First-principles data

[r2SCAN on r2SCAN+rVV10 geometries] (0001) face of hexagonal-phase La2O3 after hydroxylation, with OH at an areal density of 10.0 nm⁻², C atom (in C6H16N2Zr; bonded to 3 H and N; one of 2 alike) of the adsorbed product of the step O-H* + O-Zr(NEtMe)3* → (O)2Zr(NEtMe)2* + HNEtMe (earlier: Zr(NEtMe)4 binds at O-H and loses NEtMe as HNEtMe), coverage 0.83 per nm² (remark: one of several forms of this termination; the surface is metastable, as it has a lower form; the product may have lower forms): Bader charge of C (ground state) = 0.38 e, range of the initial-state C 1s shifts over the like atoms (highest less lowest) = 0.19 eV